Computed values

We ran DFT (PBE) on the CsCNS(100) surface (space group Pnma) (t_film = 11.9 Å) and found that its surface energy is 0.1 J m-2.
When the In3GaAlAs5(11-20) surface (space group R3m) (t_film = 8.4 Å) is calculated with MACE-MPA-0 (machine-learned potential), the surface energy is 0.5 J m-2.
When the rock-salt caesium bromide(001) surface (t_film = 3.6 Å) is calculated with DFT (r2SCAN) (remark: doubtful: it includes the strain energy of another functional's geometry), the surface energy is 0.1 J m-2.
When the (001) surface of Cu2Sb (space group P4/nmm) (6.1 Å film) is calculated with DFT (PBE), the surface energy is 0.4 J m-2.
When the OsPt4(10-11) surface (space group R-3m) (t_film = 9.5 Å) is calculated with DFT (PBEsol), the surface energy is 2.4 J m-2.
We ran PET-OMat-S+D3(BJ) (machine-learned potential) on the (110) surface of HfSiO4 (space group I41/amd) (4.7 Å film) and found that its surface energy is 1.5 J m-2.
We ran DFT (PBE) on the zinc-blende gallium mononitride(110) surface (t_film = 7.9 Å) (remark: doubtful: it includes the strain energy of another functional's geometry) and found that its surface energy is 1.8 J m-2.
We ran DFT (PBEsol) on the RuIr(10-10) surface (space group P-3m1) (t_film = 7.0 Å) and found that its surface energy is 3.1 J m-2.
We ran DFT (PBE) on the rutile germanium(IV) oxide(001) surface (t_film = 7.2 Å) (remark: doubtful: it includes the strain energy of another functional's geometry) and found that its surface energy is 1.9 J m-2.
We ran rSCAN on the (11-20) surface of ScAlN2 (space group R3m) (9.8 Å film) (remark: doubtful: it includes the strain energy of another functional's geometry) and found that its surface energy is 1.5 J m-2.
We ran PET-OMAD-S (machine-learned potential) on the Ta5Nb(100) surface (space group P2/m) (t_film = 8.5 Å) and found that its surface energy is 2.7 J m-2.
When the GaAlS3(010) surface (space group Cc) (t_film = 12.8 Å) is calculated with PET-MAD-S 1.6 (machine-learned potential), the surface energy is 0.6 J m-2.
We ran PET-OMat-S (machine-learned potential) on the Ga2AlSbAs2(100) surface (space group Imm2) (t_film = 4.1 Å) and found that its surface energy is 0.4 J m-2.
We ran DFT (PBEsol) on the hexagonal Mn3Ga(0001) surface (space group P63/mmc) (t_film = 6.3 Å) (remark: not the ground state; doubtful: it includes the strain energy of another functional's geometry) and found that its surface energy is 2.1 J m-2.
When the Ca2SbBr(11-20) surface (space group P-6m2) (t_film = 10.6 Å) is calculated with DFT (PBEsol), the surface energy is 0.1 J m-2.
We ran DFT (r2SCAN) on the NaY2ScS4(010) surface (space group C2/m) (t_film = 7.7 Å) (remark: doubtful: it includes the strain energy of another functional's geometry) and found that its surface energy is 1.1 J m-2.
We ran EAM (force field) on the Ni2Cu5(11-20) surface (space group R-3m) (t_film = 5.1 Å) and found that its surface energy is 2.5 J m-2.
We ran PET-OMAD-S (machine-learned potential) on the cubic dicalcium silicide(111) surface (t_film = 12.4 Å) and found that its surface energy is 0.5 J m-2.
We ran PBE+D3(BJ) on the (110) surface of zinc-blende GaAs (space group F-43m) (6.1 Å film) (remark: doubtful: it includes the strain energy of another functional's geometry) and found that its surface energy is 0.8 J m-2. Measurements on it find a surface energy of 0.76 J/m² (single crystal, (110) face, double cantilever beam).
We ran DFT (PBEsol) on the SrYCoO4(100) surface (space group I4mm) (t_film = 7.4 Å) and found that its surface energy is 1.2 J m-2.
We ran PBEsol+D3 on the In2SeS(100) surface (space group Pmn21) (t_film = 6.0 Å) (remark: doubtful: it includes the strain energy of another functional's geometry) and found that its surface energy is 0.8 J m-2.
When the MnFePtCo(110) surface (space group P4mm) (t_film = 8.0 Å) is calculated with optB86b-vdW (remark: doubtful: it includes the strain energy of another functional's geometry), the surface energy is 2.3 J m-2.
When the orthorhombic nickel monosilicide(100) surface (space group Pnma) (t_film = 7.7 Å) is calculated with DFT (PBE) (remark: doubtful: it includes the strain energy of another functional's geometry), the surface energy is 2.2 J m-2.
When the rock-salt stannous selenide(001) surface (space group Fm-3m) (t_film = 6.0 Å) is calculated with DFT (r2SCAN), the surface energy is 0.1 J m-2.
We ran MACE-MPA-0+D3(BJ) (machine-learned potential) on the (0001) surface plane of germanium disulphide (GeS2) (space group P3221) (t_film = 9.2 Å) and found that its surface energy is 0.6 J m-2.
When the TaGeSi(010) surface (space group Fdd2) (t_film = 6.5 Å) is calculated with DFT (PBE) (remark: doubtful: it includes the strain energy of another functional's geometry), the surface energy is 1.9 J m-2.
We ran DFT (PBE) on the (111) surface of Au (space group Fm-3m) (7.2 Å film) and found that its surface energy is 0.7 J m-2. In the lab, Au (Fm-3m) shows a mean surface energy of 1.41 J/m² (at melting point, in vacuum, zero creep).
We ran DFT (r2SCAN) on the Au9HgSn2(100) surface (space group C2) (t_film = 8.7 Å) and found that its surface energy is 0.5 J m-2.
We ran DFT (PBE) on the (001) surface plane of lanthanum orthoniobate (LaNbO4) (space group I41/a) (t_film = 8.8 Å) and found that its surface energy is 0.6 J m-2.
We ran r2SCAN+rVV10 on the In3AlP4(010) surface (space group Cm) (t_film = 4.1 Å) (remark: doubtful: it includes the strain energy of another functional's geometry) and found that its surface energy is 0.7 J m-2.
When the Sc4InN5(110) surface (space group I4/mmm) (t_film = 9.1 Å) is calculated with DFT (PBE), the surface energy is 1.0 J m-2.
When the trirutile magnesium ditantalate(001) surface (t_film = 9.2 Å) is calculated with SevenNet-l3i5 (machine-learned potential), the surface energy is 1.8 J m-2.